Calculated properties

With r²SCAN+rVV10, we obtain for the band of the O-H stretch of weakly hydrogen-bonded OH bonded to Si (one mode per cell) at the reacting site before the step O-Ru(C5H5)* + H2O + H2O → O-Ru(OH)* + CpH + H2O (earlier: RuCp2 binds at O-H and loses Cp as CpH) on α-cristobalite SiO2(101) surface with 4.9 single silanol groups per nm² (simulation cell of 1.6 nm²) a mean length of the stretching bonds of 0.969 Å, a Cartesian force constant between the bond's two atoms (along the bond) of 46.7 eV/Å² and a hydrogen-bond length from H to O of 2.30 Å.